Calculated properties

In1 Ir1 N1 Sr2 in P4/mmm by r²SCAN (remark: metallic, and in good metals electrons carry most of the heat) -> ratio of bulk modulus to shear modulus 2.96, P-wave velocity V_P 3.75 km/s, S-wave velocity V_S 1.81 km/s, Debye-averaged speed of sound 2.03 km/s, Debye temperature θ_D 212 K, κ_L,min 0.50 W/m·K
H6 Hf1 K2 O6 in R3̄ by r2SCAN+rVV10 -> H 1s orbital occupancy per atom 0.3, occupied H 1s band center relative to the valence band maximum -5.07 eV
V6MnGa in Amm2 by r²SCAN -> Ga 4p orbital occupancy per atom 2.8, centroid of the occupied Ga 4p PDOS (E_F = 0) -2.95 eV
Sc1 Se3 Sn1 in Cmc2₁ by r2SCAN+rVV10 -> wavelength of the reflectance dip 420 nm, R_min at the reflectivity dip 30 %